crystal, space group, case, functional, remark, result
Sr3Ir4Ga4, "I-42m, no. 121", -, OFR2, -, average DOS within approximately ±0.4 eV of the Fermi level 0.554 states/eV per atom
half-Heusler TiIrAs, -, "(1 1 0) slab, 4.2 Å thin film", GGA-PBEsol, -, E_vac − E_VBM 4.1 eV
Pt2Al3, "P-3m1, no. 164", "Mg-on-Pt substitution, on 1 of 18 sublattice sites", r²SCAN, -, a-axis lattice constant 4.239 Å; c lattice constant 5.180 Å; average bond length at the dopant site (11 nearest neighbors) 2.779 Å; relative change in volume per atom 1.162 %
SrCa3Zn, "Cm, no. 8", "(0 1 0) slab, 6.2 Å thin film", r²SCAN, -, E_vac − E_F 2.8 eV
TaWS4, R3m, "P substituting for S (site 4 of 4), 1 in 16", HSE06+D3(BJ), doubtful: it includes the strain energy of another functional's geometry, substitution energy 2.4 eV
Sb2STe2, "Pm, no. 6", "atomically thin sheet, 2L", r2SCAN+rVV10, doubtful, EA 4.8 eV
Cu3BiSe4, Pmn21, "(010) surface, 13.7 Å film", r²SCAN, -, surface energy γ 0.3 J/m2
Y3AlInN5, "Imm2, no. 44", -, r²SCAN, -, harmonic average of the effective mass of holes over crystal directions 0.524 mₑ; maximum zone-centre vibrational frequency of the computational cell 650.8 cm-1
Hf2ScRu4In, P2/m, -, PET-OMat-S (machine-learned potential), -, bulk modulus 173 GPa
ordered YSc0.5In0.5N2, "Pmm2, no. 25", "neutral Sc on the Y site (site 1 of 2), supercell size: 32 atoms", r²SCAN, -, mean outward relaxation of the nearest neighbours around the defect -0.072 Å; displacement d_max of the most displaced host atom 0.085 Å
BaMo3Te3, P63/m, "(0001) surface, 4.6 Å film", HSE, -, theoretical energy gap 1.6 eV
brownmillerite-type Ca2Al2O5, -, "Rh-on-Al substitution (4-fold site), on 1 of 8 sublattice sites", AM05, -, net spin magnetic moment per cell 2 μB; largest local magnetic moment (spin contribution) 1.208 μB